## two-atom system of uncharged Co and Mo in free space, lowest electronic state found, relative to the separate atoms
scalar-relativistic Hartree-Fock results
remark: not checked against measurements
interatomic potential at 2 Å: 3.556 eV

## Si(100)-(2×1), with one F on each dimer atom, O atom (in C5H13AlO; bonded to C and Al, and to Si of the surface) of reacted AlMe2(OiPr) (turned into C5H13AlFO (with F from the slab, on Si)), coverage 0.85 per nm²
r²SCAN on r²SCAN+rVV10 geometries results
remark: other products may be lower
Bader effective charge of oxygen in the ground state: -1.45 e
QTAIM charge of O in the presence of the core hole, including the hole's charge: -0.87 e
extra electrons in the adsorbate's Bader volumes with the core hole relative to the ground state (overestimate of charge transfer): 0.19

## clean Ru(0001), tricarbonyl(trimethylenemethane)ruthenium adsorbed on a full inhibitor layer of trimethylamine (bound by NMe3 → C3H8N* + ½ H2; 3.2 per nm²), less one molecule per cell,, 1.57 nm² cell
r²SCAN+rVV10 results
remark: it binds more strongly between the inhibitors
shortest adsorbate–surface H–Ru distance (H of the adsorbate, Ru of the surface): 3.02 angstrom
precursor Ru height above the top non-hydrogen atom of the undisturbed layer: 2.1 angstrom
Bader charge of the adsorbate: -0.09 e

## a-InGaZnO (In:Ga:Zn = 1:1:2), Zn atom (with a share of the trapped electrons; neighbours O at 1.97, 2.00 and 2.01 Å; nearest metal In at 2.53 Å; 2.34 Å from the defect) at an O vacancy holding one H (charge -1; as H on metal; the missing O was bonded to 1 In, 1 Ga and 2 Zn; nearest metals Zn at 2.1 Å, In at 2.3 Å, Zn at 2.3 Å, Ga at 2.5 Å and Ga at 3.4 Å)
LAK on r²SCAN geometries results
remark: such values missed their lab check; a learned potential made the glass; metals trap two of the electrons, and in HSE06 such forms are almost never as stable as charge +1; includes a lasting rearrangement of the glass
⁶⁷Zn quadrupole coupling constant (C_Q): 18.3 MHz
asymmetry parameter η of the electric field gradient tensor: 0.30

## O solute at an interstitial site of the Σ27 (1 -4 1)/(-11 -4 5) asymmetric boundary in fcc Cu, 35.4°, site ranked 65 of 91 from the most stable by a learned potential, 1.23 solute atoms per nm²
DFT (PBEsol) results
remark: not checked against measurements
energy of segregation from the most favorable bulk Cu site (negative for exothermic segregation): -0.55 eV

## near-interfacial V_O defect with one N atom added, a-Al2O3 on a-InGaZnO4, 0.4 Å into the amorphous Al2O3 from interface 2
hybrid DFT (HSE06) results
remark: one site in one model; this method missed its lab check
isotropic part of the 14N hyperfine tensor at the atom with the largest spin, charge state +4: 45.1 MHz

## gaseous TeCl4, name: tellurium tetrachloride
PBE0-D3(BJ)//ωB97X-D3(BJ) results
remark: not checked against measurements
vertical ionization energy: 10.26 eV
adiabatic ionization energy (AIE): 9.87 eV
EA_v: 1.82 eV
vertical photodetachment energy of the anion: 4.42 eV

## dissociative ionization of gaseous AsH(CF3) by electron impact to give AsH + CF3⁺ + 2 e⁻
B2GP-PLYP-D3(BJ)//ωB97X-D3(BJ) results
remark: not checked against measurements
thermodynamic threshold (T = 0 K): 11.51 eV

## hydroxyl-covered (0001) face of alpha-Al2O3 with 15.3 bridged OH groups/nm², band of the Al-O stretch of OH bonded to two Al (mixed with the motion of the slab's own bonds; one mode per cell) at the reacting site after the step O-H* + SiMe3Cl → O-SiMe3* + HCl, 1.4 nm² cell
rev-vdW-DF2 results
remark: the product may have lower forms
mean bond length ⟨r⟩ of the stretching bonds: 1.815 angstrom

## two-atom system of uncharged Ne and P in free space, lowest electronic state found, relative to the separate atoms
scalar-relativistic r²SCAN results
remark: not checked against measurements
interatomic potential at 0.35 Å: 997.1 eV
interatomic potential at 0.4 Å: 719.4 eV
interatomic potential at 0.45 Å: 540.3 eV
interatomic potential at 0.5 Å: 420.7 eV
interatomic potential at 0.6 Å: 260.8 eV
interatomic potential at 0.7 Å: 149.9 eV

## cubic ScCu4Sn (F-43m), r2SCAN structure
r²SCAN+SOC + Boltzmann transport with a constant mean free path results
remark: not checked against measurements; the lattice has imaginary phonons at 295 K in one or more functionals
transverse ordinary magnetoresistance Δρ/ρ0 (three-axis mean, B × mean free path = 100 T·nm): 1.4 %
transverse ordinary magnetoresistance Δρ/ρ0 (three-axis mean, B × mean free path = 1000 T·nm): 32 %
orbital magnetoresistance with field parallel to current (average of three axes, B times mean free path = 100 T nm): 0.80 %
orbital magnetoresistance with field parallel to current (average of three axes, B times mean free path = 1000 T nm): 14 %

## the reaction CH2C(O)O* + O* → CHC(O)O* + OH* on Rh(211)
harmonic transition-state theory on rev-vdW-DF2 results
remark: this method missed its lab check on barriers
log10 of the site-normalized forward rate constant in s⁻¹ at unit coverages, 200 °C: -0.7
log10 of the site-normalized forward rate constant in s⁻¹ at unit coverages, 300 °C: 1.6
log10 of the site-normalized forward rate constant in s⁻¹ at unit coverages, 400 °C: 3.3
base-10 logarithm of the per-site reverse rate constant in s⁻¹ at 300 °C and unit coverages: 0.7

## freestanding (0001)-oriented film of wurtzite AlN (P63mc, 4 cation layers thick), 2×2 cell, with 3 × (OH⁻ added on the positive face and H⁺ added on the negative face) per 33 Å² cell
PBEsol on r²SCAN+rVV10 geometries results
remark: not checked against measurements; rough, as the bare film leaves this phase
ΔE per surface charge pair added by H2O uptake, vs. the bare slab (negative if favorable): -3.313 eV

## tetragonal NbBe12 (I4/mmm), r2SCAN structure
r²SCAN+SOC + Boltzmann transport with a constant mean free path results
remark: the same calculation in r2SCAN missed its lab check
normal Hall coefficient at 295 K (low field along a, negative for n-type conduction): 3.11 ×10⁻¹⁰ m³/C
RH (ordinary, B → 0, B ∥ c, T = 295 K, negative if electron-like): 7.43 ×10⁻¹⁰ m³/C
direction-averaged initial slope dρ_H/dB of the ordinary Hall resistivity at 295 K (negative if electron-like): 4.55 ×10⁻¹⁰ m³/C

## Rh2Si (Pnma), Rh on Si's site
RPBE + dilute-defect thermodynamics with r²SCAN vibrations results
remark: not checked against measurements
lg cd at thermal equilibrium, 400 °C, stoichiometric material, cd per lattice site: -10.0
log₁₀ of the thermal-equilibrium defect concentration per lattice site at 400 °C for an 0.2 at.% Rh excess: -2.7
log₁₀ of the thermal-equilibrium defect concentration per lattice site at 400 °C for an 0.2 at.% Si excess: -24.0

## reaction Ti(N(CH3)2)(NH)* → Ti(N(CH3)2)* + NH* on N/Ti-terminated TiN(100)
harmonic transition-state theory on RPBE//rev-vdW-DF2 results
remark: the saddle has no imaginary mode on a rigid slab
lg(k_fwd/s⁻¹) at 200 °C: -13.7
lg(k_fwd/s⁻¹) at 300 °C: -9.0
lg(k_fwd/s⁻¹) at 400 °C: -5.8
base-10 logarithm of the per-site reverse rate constant in s⁻¹ at 300 °C and unit coverages: 10.2

## a free-standing (111) film of 5 cation layers cut from non-polar orthorhombic (Pbcn) ZrO2, indexed on a 5.0 × 5.6 × 5.2 Å cell, with 2 H2O taken up on each face per 48 Å² cell
one-shot HSE06 on r²SCAN+rVV10 orbitals and geometries results
remark: not checked against measurements; the Pbcn crystal isn't quite a minimum; it may have no barrier to the lower form; only metastable
relative energy ΔE taking the bulk m-phase (P21/c) and isolated H2O at 0 K as zero: 174.8 meV per cation

## CrSi2-type niobium digermanide, r2SCAN structure
HSE06 + Boltzmann transport with a constant mean free path results
remark: not checked against measurements
transverse ordinary magnetoresistance Δρ/ρ0 (three-axis mean, B × mean free path = 100 T·nm): 1.2 %
transverse ordinary magnetoresistance Δρ/ρ0 (three-axis mean, B × mean free path = 1000 T·nm): 40 %
orbital magnetoresistance with field parallel to current (average of three axes, B times mean free path = 100 T nm): 0.64 %
orbital magnetoresistance with field parallel to current (average of three axes, B times mean free path = 1000 T nm): 18 %

## amorphous InGaZnO4 with 6.9 OH per nm², reaction O-H* + O-Ti(OiPr)3* → (O)2Ti(OiPr)2* + iPrOH (later ligand exchange; following O-H* + Ti(OiPr)4 → O-Ti(OiPr)3* + iPrOH; the grafted Ti is bonded to one O and one OH of the surface), 1.16 nm² cell
RPBE//r²SCAN+rVV10 results
remark: not checked against measurements; one patch of a glass that a learned potential made
ΔE to the non-interacting products (reaction energy): -0.35 eV
ΔE_rxn (adsorbed products, before desorption): -0.01 eV
desorption energy E_des (gaseous product): -0.34 eV

## rutile SnO2 (P42/mnm), Sr on Sn's site, in the growth that favours it most, with chemical potentials relative to the elements of -5.67 eV for Sr and -3.41 eV for Sn
r²SCAN with HSE06 band edges + a polaron self-interaction correction results
remark: not checked against measurements
defect formation energy at the valence band maximum (q = -1): 6.95 eV
defect formation energy at mid-gap: 5.52 eV

## Mo(CH2CHCH2)4/CH3CH(CH3)OH thermal ALD process for Mo on Mo(110), doses: 10 Pa for 2 s then 100 Pa for 10 s, with 5 s purges
a mean-field microkinetic model on rev-vdW-DF2 (worse than guessing on published processes) results
remark: this model missed its lab check; the precursor already loosens a ligand as it lands; the model has no sink for the precursor's carbon, so any that stays limits growth; no growth of Mo, with solid C favoured; that may be false, as this functional puts deposition too far uphill
net Mo GPC at 200 °C: 0.00 atoms/nm²
net Mo GPC at 300 °C: 0.00 atoms/nm²
net Mo GPC at 400 °C: 0.00 atoms/nm²

## H_i near the SiO2/Si(001) interface in model 2, 5.3 Å into the amorphous SiO2 from interface 1, bonded to 1 O at charge +1, bonded to 1 Si at charge -1, Fermi level at the VBM of Si, against H2 molecules
HISS results
remark: one site in one model; not checked against measurements
ΔEf, charge state +1: 0.74 eV
ΔEf, charge state 0: 2.30 eV

## the gas-phase dissociative electron attachment e⁻ + CoO → Co⁻ + O
B2GP-PLYP-D3(BJ)//ωB97X-D3(BJ) results
remark: not checked against measurements; spin-contaminated
thermodynamic threshold (T = 0 K): 2.49 eV

## two-atom system of uncharged Xe and W in free space, lowest electronic state found, relative to the separate atoms
scalar-relativistic LDA results
remark: not checked against measurements; lacks spin-orbit coupling, which matters here
interatomic potential at 1.2 Å: 136.9 eV
interatomic potential at 1.3 Å: 92.50 eV
interatomic potential at 1.4 Å: 62.27 eV
interatomic potential at 1.5 Å: 41.95 eV
interatomic potential at 1.6 Å: 27.89 eV
interatomic potential at 1.8 Å: 12.06 eV

## adsorbate-free Si(001)-(2×1), reaction PH3(g) → PH2* + H* (dissociative adsorption; PH2 goes to the Si atom and H to the C atom) at the two atoms of one dimer (bare Si and bare C), 2.36 nm² cell
RPBE//r²SCAN+rVV10 results
remark: r2SCAN+rVV10 missed its lab check on barriers; the adsorbed state is at another site
energy barrier measured from the adsorbed state: 0.96 eV

## gaseous Pd(OH)2, name: dihydroxopalladium
ωB97M-V//ωB97X-D3(BJ) results
remark: not checked against measurements; spin-contaminated
vertical ionization energy: 9.94 eV

## gaseous Cr(PF3)6
PBE0-D3(BJ) results
electric dipole moment: 0.00 D
highest occupied molecular orbital (HOMO) energy: -8.07 eV
computed HOMO-LUMO energy gap: 7.11 eV
zero-point vibrational energy (ZPVE): 177.2 kJ mol⁻¹
absolute entropy at 298 K (standard state): 756 J/(mol K)
wavenumber of the strongest IR-active mode in the harmonic approximation: 923 cm-1

## tetragonal (P42/nmc) HfO2 with Be on 6.25% of the cation sites and compensating vacancies on 3.12% of the O sites, stress-free, one quasi-random Hf30Be2O62 cell
hybrid DFT (HSE06) results
remark: not checked against measurements; the tetragonal cell is distorted, and is tetragonal only on average
mean high-frequency relative permittivity: 4.29

## the gas-phase dissociative electron attachment e⁻ + SnH2(thf) → SnH(thf) + H⁻, thf: tetrahydrofuran
B2GP-PLYP-D3(BJ)//ωB97X-D3(BJ) results
remark: not checked against measurements
thermodynamic threshold (T = 0 K): 2.16 eV

## orthorhombic NiSi (nickel monosilicide) (Pnma), unsupported (100) film with a thickness of 0.51 nm, made, 8 atomic layers, both faces Si-terminated and cut 0.87 Å above the next Ni layer, 300 K, current along [010]
DFT (r2SCAN) results
remark: not checked against measurements
G_ball/W (ΔEF = -0.2 eV): 7.06 G₀/nm
G_ball/W (ΔEF = -0.1 eV): 6.90 G₀/nm
G_ball/W (ΔEF = +0.1 eV): 5.63 G₀/nm
G_ball/W (ΔEF = +0.2 eV): 6.62 G₀/nm

## amorphous In-Ga-Zn oxide (In:Ga:Zn = 3:1:1), O atom (bonded to 4 In at 2.13 to 2.19 Å), defect-free, quenched sample 1
r²SCAN with semicore states results
remark: such values missed their lab check; a learned potential made the glass
¹⁷O quadrupolar coupling constant C_Q: 2.35 MHz

## reaction [SbCl2(OH)2]⁻ + Cl⁻ + H⁺ ⇌ [SbCl3(OH)]⁻ + H2O in aqueous solution
ωB97M-V/C-PCM//B3LYP-D4 with no outer waters and a literature proton hydration energy results
remark: not checked against measurements, and ωB97M-V/SMD's mean absolute error on binding constants is 8.1 log units
log K value for the reaction at 25 °C: 2.3